Crystal  Symmetry  System  Theory  Remark  Total magnetic moment per atom [μB per atom]  observed
delafossite MnCuO2  R-3m, #166  -  MS0  -  1.00  -
Fe2O3  Ia-3  -  PBEsol+SOC  doubtful  0.84  Fe2O3 (γ, defect spinel, Fd-3m): saturation moment per atom 0.5 μB
Ce2CN2O2  P-3m1  -  mTASK  -  0.29  -
VS2  Pa-3, #205  spins parallel  sX-LDA  -  1.00  -
ZnNi6Fe  P4/mmm, #123  -  r²SCAN  -  0.80  -
Pb3VHfS10  P3m1, #156  on the lattice of HfVSn3S10  HSE06+D3(BJ)  -  0.07  -
NiWO4  P2/c  spins up-up-down-down  r²SCAN  -  0.00  -
NpSO5  -  2D sheet  HSE06  -  0.14  -
PrFe2C2  I4/mmm  -  WC  -  0.32  -
MnTlCsCl4Br2  I-4m2, #119  -  HSE06  -  0.33  -
MnCo2  Fd-3m  on the lattice of TiCo2  WC  -  2.21  -
Pd3CoY2  R-3m, #166  -  HSE06  -  0.23  -